Calculated properties

binary-encounter-Bethe (BEB) theory on Hartree-Fock orbitals with an ωB97M-V threshold run on gaseous HfCl3(OMe), name: trichloro(methoxo)hafnium (remark: not checked against measurements) finished: electron-impact ionization rate constant (Maxwellian EEDF, Te = 2 eV) = 2.2e-16 m³/s